crystal & symmetry & case & method & surface energy [J/m²] \\
\hline
rhombohedral PbGe & R-3m & (11-20) slab, 6.9-Å-thick slab & LDA & 0.43 \\